DFT results

Formula, Symmetry, System, Functional, Remark, Result, observed
(10-10)-oriented rhombohedral FeNi surface, "R-3m, #166", 3.6 Å thick film, DFT-PBE, -, work function 4.54 eV, -
magnesia, -, -, DFT-PBE, -, highest zone-centre vibration of the computed cell 524.7 cm⁻¹, -
L12-ordered CuAu3, -, "neutral Va_Au defect, 32-atom simulation cell", DFT (r2SCAN), -, density of states within about 0.4 eV of the Fermi level 0.262 states/eV per atom, -
tetragonal CsAuCl3 perovskite, I4/mmm, -, DFT-PBE, -, energy of formation -1.10 eV/atom, -
orthorhombic NbTiZrN3, "Imm2, #44", "neutral Zr_Nb defect, 30-atom cell, μi = μi(pure element)", BLYP, doubtful: it includes the strain energy of another functional's geometry, defect formation energy -1.23 eV, -
ordered Al0.25In0.75Se, -, "Sn_In defect (site 2 of 3) in a sheet, site fraction 1/9", hybrid DFT (HSE06), -, computed widest gap near the Fermi level 0.824 eV; computed gap between filled and empty levels 0.772 eV; net spin moment of the cell 1 μB; largest spin moment on one atom 0.160 μB, -
V, Im-3m, "(110) surface, 8.5 Å film", DFT-PBEsol, -, work function 4.86 eV, "V (bcc, Im-3m): work function = 4.3 eV (photoelectric emission)"
(0 0 1)-oriented bcc elemental iron surface, -, 8.4 Å thick film, DFT-PBEsol, -, work function 4.04 eV, "work function = 4.68 eV (bcc, single crystal, (001) face)"
rhombohedral AlSc3O6, "R3, #146", -, DFT-PBE, -, density 3.881 g/cm³; mean distance to the nearest neighbour 1.991 Å; lattice constant a 5.231 Å; lattice constant c 13.96 Å; mean distance from Sc to its 6 nearest neighbours 2.137 Å, -
(1 0 0)-oriented tetragonal ordered InP0.4As0.4Sb0.2 surface, "I-4m2, #119", 6.5 Å thick film, DFT-PBE, -, ionization energy 4.63 eV, -
elemental silver, -, "(0001)-oriented slab, thickness ~7 Å, Cu replacing the outermost Ag atoms", RPBE, -, density of states within about 0.2 eV of the Fermi level 0.360 states/eV per atom, -
(0 1 0)-oriented orthorhombic Ta3Hf surface, "Cmmm, #65", 4.7 Å thick film, DFT-PBEsol, -, work function 4.58 eV, -